Experimentally, bulk Ga (Cmce) has a band gap of 0 eV (a metal, no gap). We ran PBE on the gallium-I(010) surface (3.9 Å film) and found that its theoretical band gap is 0.00 eV.
When a V(Hf)× center in HfTiSi₂ (space group Pmn2₁, orthorhombic) (32-atom cell) is calculated with PBEsol, the density of states within about 0.4 eV of the Fermi level is 0.440 states/eV per atom.
When a two-dimensional structure of SnGeS₄ (space group P2/m, monoclinic) (1 layer) is calculated with HSE06@PBE, the theoretical band gap is 1.74 eV.
When the BaSrSi₄(100) surface (space group I4̄m2, tetragonal) (9.0 Å film) is calculated with PBEsol, the density of states within about 0.2 eV of the Fermi level is 0.393 states/eV per atom.
We ran HSE06@PBE on Al₂PAs (space group R3m, rhombohedral) and found that its theoretical band gap is 2.06 eV.
When In6As3SbP2 (space group P31m) is calculated with PBE (remark: doubtful: it includes the strain energy of another functional's geometry), the energy of mixing from In2AsSb and In2AsP in the P3m1 structure is -3.837 meV/atom.
We ran PBE+D4 on the LuInO₃(100) surface (space group C2/m, monoclinic) (11.7 Å film) and found that its electron affinity is 4.24 eV.
We ran PBE0@PBE on the Cd₂SSe(112̄0) surface (space group P3m1, trigonal) (8.4 Å film) and found that its theoretical smallest direct gap is 3.292 eV.
When a sheet of Pb2Sn2S3Se3 (space group C2/m) (2 layers) is calculated with rVV10, the work function is 5.70 eV.
When a sheet of CuSnO2 (space group P4mm) (2 layers) is calculated with LDA (remark: doubtful), the work function is 5.41 eV.
When TiCo₂NiSi₂ (space group Pmc2₁, orthorhombic) is calculated with r2SCAN, the density of states within about 0.4 eV of the Fermi level is 0.625 states/eV per atom.
We ran PBEsol on the HfZrTiN₃(010) surface (space group Imm2, orthorhombic) (6.7 Å film) and found that its work function is 2.48 eV.
We ran r2SCAN on the Mg₂Hg₂ZnTe₅(010) surface (space group Cm, monoclinic) (4.5 Å film) and found that its electron affinity is 3.34 eV.
When Sn3Ge3P8 (space group P-6) is calculated with MACE-MPA-0 (machine-learned potential), the formation energy is 0.08 eV/atom.
When Si₉C (space group Imm2, orthorhombic) is calculated with PBEsol, the density of states within about 0.2 eV of the Fermi level is 0.040 states/eV per atom, the shear modulus (Hill average) is 68.80 GPa and the Young's modulus (Hill average) is 169.1 GPa.
We ran PBEsol on the (11-20) surface of CdZnO2 (space group R3m) (8.4 Å film) and found that its electron affinity is 4.96 eV.